| Compound | Space group | System | Theory | Remark | Lowest zone-center optical phonon frequency (negative if imaginary) [cm^-1] |
|---|---|---|---|---|---|
| zinc-blende InAs | F-43m | -4.5% biaxial strain in the (001) plane | GFN1-xTB (tight binding) | - | 234.9 |
| CoAg3 | P-6m2 | - | EAM (force field) | - | 56.75 |
| BiSbTe₂ | P3m1 | -3.6% biaxial strain in (0001), no Poisson relaxation | PBE+D3(BJ) | - | 26.21 |
| tetragonal BaTiO3 | P4mm | -0.75% biaxial strain in the (001) plane | GGA-PBE | doubtful | -54.21 |
| Rb₃Cl₂Br | P-3m1 | - | PET-OMat-S (machine-learned potential) | - | 59.06 |
| PbCa₃O₄ | C2/m | - | GGA-PBEsol | - | 72.83 |
| Pb₂ZnS₂Se | P3m1 | - | LDA | - | 42.56 |
| SnSi₅ | P3m1 | biaxially strained by +2.4% in the (0001) plane | GGA-PBEsol | - | 62.72 |